Simulation summary

Compound, System, Functional, Remark, "log10 k_b (s⁻¹ per site, unit coverages) at 300 °C"
reaction Ru(cod)(CO)3* + O* → Ru(cyclo[CCH2CH2CHCHCH2CH2CH])(CO)3* + OH* on Ru(0001), "cod: 1,5-cyclooctadiene", harmonic transition-state theory on r²SCAN+rVV10//rev-vdW-DF2, "the same calculation in rev-vdW-DF2 missed its lab check on barriers; a ligand is bound by another atom than usual; an adsorbate's ring lies on the surface, and has nearly left its metal; only an estimate, as no saddle converged", -2.5